Computed values

DFT (LDA) run on Ti3InS6 (P-3m1), Cl_S (site 1 of 3), 1 in 24 finished: density of states within about 0.4 eV of the Fermi level = 0.451 states/eV per atom
hybrid DFT (HSE06) run on RbAg3Br6 (P1), neutral Br vacancy (site 1 of 6), 30-atom cell finished: computed widest gap near the Fermi level = 2.374 eV, computed gap between filled and empty levels = 0.377 eV, net spin moment of the cell = 1 μB, largest spin moment on one atom = 0.238 μB